Calculated properties

| crystal | space group | case | theory | remark | result |
|---|---|---|---|---|---|
| F on O's site in amorphous InGaZnO4 of low density (5.53 g/cm³) | - | at an O site originally bonded to Ga at 1.87 Å, In at 2.11 Å, In at 2.24 Å, In at 2.42 Å, Fermi level at the conduction band minimum, against ½F2 and ½O2 | HSE | a learned potential made the glass; not checked against measurements; one site in one model; includes a lasting rearrangement of the glass | formation energy (charge +1) -0.83 eV; formation energy (charge -1) 1.05 eV |
| an adlayer of NH2 on Ru(10-11) | - | 0.93 nm² cell | rev-vdW-DF2 | - | work function (15.1 per nm²) 3.50 eV; mean Bader charge per adsorbate (15.1 per nm²) -0.33 e |
| 4H-SiC | P63mc | interstitial B, 4H polytype, charge +2, spin 1/2, about C3v symmetry, nucleus: B with 3 C at 1.66 to 1.67 Å and 3 Si at 2.15 Å, part of the defect and with the most spin | HSE | in a test radical the isotropic part was over 25% off the all-electron value | principal ¹¹B hyperfine value (smallest in size) 220 MHz; principal ¹¹B hyperfine value (middle in size) 220 MHz; principal ¹¹B hyperfine value (largest in size) 306 MHz; core-polarization part of the isotropic ¹¹B hyperfine coupling -35.0 MHz |
| HfO2 in the monoclinic P21/c structure with 4.69% O-site vacancies, uncompensated | - | supercell of Hf32O61, σ_ij = 0 for all components | HSE | not checked against measurements | mean static permittivity (at fixed strain) 17.2; mean optical permittivity 4.77; lowest principal static permittivity (at fixed strain) 14.3; middle principal static permittivity (at fixed strain) 17.6; highest principal static permittivity (at fixed strain) 19.6 |
| RuF5/RuAl(100) (Al-terminated) | - | - | r²SCAN+rVV10//rev-vdW-DF2 | the same calculation in rev-vdW-DF2 missed its lab check | adsorption energy (negative if bound) -9.21 eV; formation energy (against Ru(s), HF(g) and H2(g)) -5.16 eV |
| the aqueous cleavage of the Si-C bond of Si(OH)3-CH2SiH3 (a cluster model of SiC or SiCO) by OH⁻ | - | no further explicit waters, etchant at 1 mol/L, associative path | ωB97M-V/C-PCM//B3LYP-D4 | this method missed its lab check; with so few waters the separated reactants lie too high, so the etchant seems too reactive | Gibbs energy of the reactant complex relative to the separated reactants (25 °C) -64.6 kJ/mol; Gibbs energy of the first transition state relative to the separated reactants (Si-O forms, 25 °C) -11.9 kJ/mol; Gibbs energy of the intermediate relative to the separated reactants (adduct, 25 °C) -40.3 kJ/mol; Gibbs energy of the second transition state relative to the separated reactants (Si-C breaks and H transfer, 25 °C) 5.0 kJ/mol; Gibbs energy of the product complex relative to the separated reactants (25 °C) -129.4 kJ/mol |
| zinc-blende BAs | - | Ni(B), charge state -1, 2 unpaired electrons, free-carrier scattering neglected, defect concentration 1 × 10²⁰ cm⁻³ | HSE06 (partly with r²SCAN force constants) + T-matrix and Boltzmann transport | the same calculation in r2SCAN missed its lab check on dopants that give free carriers; leaves out scattering by the defect's spin or reorientation; from a small supercell, whose images affect the defect strongly; rough, as an atom is too loosely held to be harmonic | lattice thermal conductivity at 300 K (with only the defect's mass change) 326 W/(m K); lattice thermal conductivity at 300 K (with only the defect's force-constant change) 85.9 W/(m K) |
| adsorbed (CH3)3CNH2 on N/Ti-terminated TiN(100) | - | - | detailed balance with unit sticking on optB88-vdW//rev-vdW-DF2 | the same calculation in rev-vdW-DF2 missed its lab check on binding energies | log10 of the desorption rate constant in s⁻¹ (200 °C) 5.3; log10 of the desorption rate constant in s⁻¹ (300 °C) 7.3; log10 of the desorption rate constant in s⁻¹ (400 °C) 8.7 |
| ClF3 on fluorinated wurtzite ZnO(10-10), surface F density 11.9 × 10¹⁴ cm⁻² | - | coverage 0.75 per nm², reacted: split into F2Cl (on O and Zn) and F (on Zn), 1 Cl-F bond opened | rev-vdW-DF2//r²SCAN+rVV10 | not checked against measurements; the surface is metastable, as it has a lower form; other products may be lower | reactive adsorption energy from the gas (negative if exothermic) -1.17 eV |
| a-Hf0.5Zr0.5O2 on a-SiO2 | - | O atom (bonded to 1 Si at 1.65 Å and 2 Hf at 2.07 to 2.27 Å; 0.1 Å into the amorphous SiO2 from the interface) in a stack | HSE | one small model of the interface | intrinsic-atomic-orbital (IAO) charge of O (ground state) -0.85 e |
| substitutional La_Zr defect at the (100) 180° domain wall of Pca2_1 ZrO2 | - | with the tetragonal pattern reversed and the polar layers in register, charge -1, defect at (0, 0, 0) of the non-polar parent's cell, one defect per 51 Å² of wall | LDA on r²SCAN+rVV10 geometries | not checked against measurements; uncorrected for its images' field, which can attract the wall | binding energy to the wall (positive if they attract) 0.359 eV; size of its energy difference between the two domains 0.001 eV |
| amorphous WO3 with 4.1 OH/nm² (model of the native oxide on W) | - | Hf(NO3)4 adsorbed, 1.46 nm² periodic slab, gas held at 10 Pa | transition-state theory on ωB97M-V//r²SCAN+rVV10 | not checked against measurements; one patch of a glass that a learned potential made | log10 of the equilibrium fractional coverage by the intact molecule, ignoring reactions (250 °C) -2.5 |
| t-HfO2 (001) slab in vacuum (P42/nmc, 6 cation layers) | - | top and bottom surfaces each with 1 NH3 added per 25 Å², Miller indices of the 3.6 × 3.6 × 5.2 Å cell | r²SCAN+rVV10 | not checked against measurements; the film left that phase as it relaxed, and what it became depends on the search | excess energy per surface area (mean of both faces, relative to the crystal and free NH3 at 0 K) 0.687 J/m²; energy relative to the bulk monoclinic (P21/c) phase and free NH3 at 0 K 309.4 meV per cation; energy change from the bare film (per NH3 taken up, negative if favorable) -1.726 eV |
| one Pd atom on free-standing monolayer 1T-ZrS2 with one S vacancy in the upper face | - | at the transition state for passing through | r²SCAN+rVV10 | the spin state depends on the k-mesh | Hirshfeld moment of Pd 0.00 μB; net spin moment 0 μB |
| first transition state in the aqueous cleavage of the Si-Si bond of Si(SiH3)(OH)2-SiH3 (a cluster model of silicon) by water (helped by HF) | - | 3 further explicit waters, etchant at 1 mol/L, direct path with no adduct; at this point: Si-O forms, Si-Si breaks and H transfer | B3LYP-D4/C-PCM | - | Si-Si distance (bond to the leaving group) 3.157 Å; magnitude of the imaginary frequency 69 cm-1; Si-O distance (forming bond) 1.704 Å; angle between the forming bond and the bond to the leaving group 177 degrees |
| reaction in which OH⁻, accompanied by N(CH3)4⁺, splits the Si–N bond of the silicon nitride model fragment Si(NH2)3-NHSiH3 in an aqueous medium | - | 1 M pre-complexed etchant, +3 explicit H2O, associative route | LC-ωPBE-D3(BJ)/SMD//B3LYP-D4 | this method missed its lab check | Gibbs energy of the fourth intermediate relative to the separated reactants (adduct, 25 °C) 53.5 kJ/mol; Gibbs energy of the fifth transition state relative to the separated reactants (Si-N breaks, 25 °C) 64.7 kJ/mol; Gibbs energy of the product complex relative to the separated reactants (25 °C) -18.8 kJ/mol |
| α-cristobalite SiO2(101) surface with 4.9 NH2/nm² | - | band of the rock of NH2 bonded to Hf and Si (2 modes per cell) at the reacting site after the step N-H* + Hf(NEtMe)4 → N-Hf(NEtMe)3* + HNEtMe, 1.6 nm² surface cell | r²SCAN+rVV10 | such values missed their lab check in r2SCAN+rVV10; one of several forms of this termination; the product may have lower forms; less sure, as it couples to atoms that were held | harmonic wavenumber of the band's lowest mode 498 cm-1; harmonic wavenumber of the band's highest mode 520 cm-1 |
| Hf2In5 | P4/mbm, No. 127 | crystal structure from r2SCAN | r²SCAN + spin-orbit coupling + Boltzmann transport with a constant mean free path | the same calculation in r2SCAN missed its lab check; so anisotropic that a polycrystal's value can lie far from the mean | ordinary weak-field Hall coefficient at 295 K (negative if electron-like) (field along a) 9.82 ×10⁻¹⁰ m³/C; ordinary weak-field Hall coefficient at 295 K (negative if electron-like) (field along c) 1.48 ×10⁻¹⁰ m³/C; ordinary weak-field Hall coefficient at 295 K (negative if electron-like) (averaged over directions) 7.04 ×10⁻¹⁰ m³/C |
| Si28B6P4O75 model of BPSG with three B and two P for every 14 Si | - | reaction Si-O + HF → Si-F + H-O of one molecule with one Si-O bond, attack on Si bonded to 4 O, cleaving one typical 1.62 Å bond to O that bridges 2 Si at 143° | PBE0-D3(BJ) on r²SCAN+rVV10 geometries | not checked against measurements; the glass is a bond-switching model | energy of the molecule beside the bond before it reacts (relative to the free gas and the empty glass) -0.17 eV |
| H⁻ formation from gas-phase CF3COOH⁻ by neutral loss of CF3CO2 | - | parent molecule: trifluoroacetic acid | ωB97M-V//ωB97X-D3(BJ) | not checked against measurements; the ion is at best metastable | dissociation energy at 0 K 4.05 eV |
| S-substitutional Te in freestanding ML 1T-HfS2 | - | - | r²SCAN+rVV10 | not checked against measurements | formation energy when neutral (from solid Te and α-S) 1.33 eV |
| short-circuited Ru(0001)/Hf0.5Zr0.5O2(111)/Ru(0001) capacitor with a polar Pca2_1 film | - | 6 cation planes thick, ordered alloy, hcp Ru strained to fit the film, abrupt single-domain model, polarization counted from cubic fluorite, with Ta in place of all the outermost cations and 1/2 O added for each outermost cation at its top interface | TASK on r²SCAN+rVV10 geometries | not checked against measurements; such voltages were far off in lab checks, mostly with the wrong sign | built-in voltage (top electron barrier minus bottom, at zero displacement field) -0.71 V |
| diamond cubic Si | Fd-3m, No. 227 | (C(Si) + N(Si)) complex, charge -1, C3v symmetry, local vibrational mode: the highest of 2, 2-fold degenerate | PBEsol at r²SCAN's lattice | - | harmonic wavenumber (64-site cell, one k-point) 785 cm-1 |
| a 2-atom Ti cluster on bare NiSi(010), in the setting Pnma, whose b is the shortest axis | - | lowest form found, including any reaction with the surface | RPBE | the same calculation in r2SCAN+rVV10 missed its lab check; may include a change of the surface itself; it reacts with the surface, and a lower structure may well be missing; the thin slab distorts; the surface is metastable, as it has a lower form | binding energy per atom against isolated adatoms (positive if bound) 0.11 eV; energy per atom relative to the bulk metal -0.62 eV; binding energy per atom against free atoms (positive if bound) 5.43 eV |